DFT results

| Compound | Space group | Method | Calculated band gap [eV] |
|---|---|---|---|
| Y4C3 | I-43d | r2SCAN | 0.80 |